Calculated properties

We ran MACE-MPA-0 (machine-learned potential) on monoclinic Co₄CuNi [Cm, #8] and found that its formation energy from the elements is 0.05 eV per atom.
We ran DFT-PBE on rhombohedral AlO₃Y [R3̄c, #167] (remark: doubtful: it includes the strain energy of another functional's geometry) and found that its formation energy from the elements is -3.27 eV per atom. When AlO3Y (perovskite, Pnma) is measured, the formation enthalpy is -1813.4 kJ/mol (298 K).
When orthorhombic C₃HfNbTa [Imm2, #44] is calculated with PET-OMat-S (machine-learned potential), the formation energy from the elements is -0.75 eV per atom.
When rhombohedral ordered Cd₀.₆Zn₀.₄S₀.₆Se₀.₄ [R3m, #160] is calculated with PET-MAD-S 1.6+D3(BJ) (machine-learned potential), the formation energy from the elements is -0.84 eV per atom.
When rhombohedral Bi2Se3 [R-3m] is calculated with DFT-r2SCAN (remark: doubtful: it includes the strain energy of another functional's geometry), the formation energy from the elements is -0.42 eV per atom. As measured, it has a formation enthalpy of -33.45 kcal/mol, or -0.2901 eV/atom (298 K, thermochemical measurement).
We ran PET-OMat-S (machine-learned potential) on trigonal Br₂KTl [P3̄m1, #164] and found that its formation energy from the elements is -1.42 eV per atom.
When Ti4CN3 [P4/mmm] is calculated with WC (remark: doubtful: it includes the strain energy of another functional's geometry), the formation energy from the elements is -1.88 eV per atom.
We ran DFT-PBE on rhombohedral ordered LiTa₀.₅Nb₀.₅O₃ [R3, #146] and found that its formation energy from the elements is -2.64 eV per atom.
When monoclinic MoReS₄ [C2/m, #12] is calculated with DFT (LDA) (remark: doubtful: it includes the strain energy of another functional's geometry), the formation energy from the elements is -0.78 eV per atom.
We ran DFT-PBEsol on tetragonal CMoN₂Nb₃ [I4mm, #107] and found that its formation energy from the elements is -0.80 eV per atom.
When tetragonal Co₂NiSi₆ [I4/mmm, #139] is calculated with DFT-PBEsol, the formation energy from the elements is -0.55 eV per atom.
We ran DFT-PBEsol on MnCo3 [P4/mmm] and found that its formation energy from the elements is 0.10 eV per atom.